First-principles data

formula & symmetry & system & functional & Young's modulus E in the linear elastic regime [GPa] \\
\hline
S$_{2}$Sn & P$\bar{3}$m1, No. 164 & 1T, tensile strain along [0001] with all other stresses allowed to relax & r2SCAN+rVV10 & 25.8 \\
AlSb & F$\bar{4}$3m, No. 216 & [111] tensile deformation with full transverse and shear relaxation & r²SCAN & 100 \\
Al$_{3}$Ta & I4/mmm, No. 139 & tI8 D0₂₂, stretched along [101] under uniaxial stress & r²SCAN & 278 \\
CdSe & F$\bar{4}$3m, No. 216 & [110] tensile deformation with full transverse and shear relaxation & r²SCAN & 44 \\
CSi & P6$_{3}$mc, No. 186 & wurtzite, uniaxial tension along [2$\bar{1}$$\bar{1}$0], all other stress components relaxed & r²SCAN & 512 \\